Calculated properties

GLLB-SC run on AgInTe2 (I-42m), +1% biaxial strain in the (110) plane, other dimensions held finished: theoretical min. direct gap = 1.769 eV [experiment: unstrained AgInTe2 (I-42d): smallest direct gap 1.12 eV (300 K, absorption)]